## cubic barium titanate, +2% (111) biaxial strain, out-of-plane dimension fixed
DFT-LDA results
hole conductivity effective mass (directional harmonic mean): 1.176 m_e

## ordered CsInBr$_{1.5}$Cl$_{1.5}$ [Fmm2]
DFT-LDA results
remark: doubtful
hole conductivity effective mass (directional harmonic mean): 0.426 m_e

## ordered Ge$_{0.3}$Si$_{0.7}$ [Imm2], under biaxial strain of +0.8% in the (001) plane
GFN1-xTB (tight binding) results
remark: doubtful: the gap is so narrow that the bands may be inverted
hole conductivity effective mass (directional harmonic mean): 0.222 m_e

## ordered Sn$_{0.75}$Si$_{0.25}$O$_2$ [Immm], under biaxial strain of +0.75% in the (001) plane
revPBE results
hole conductivity effective mass (directional harmonic mean): 1.457 m_e